When L12 MnNi3 (+2% [110] uniaxial strain) is calculated with PBEsol+DMFT, the largest persistent d-electron local moment in the paramagnet is 3.461 μB and the maximum equal-time d-shell moment is 3.637 μB.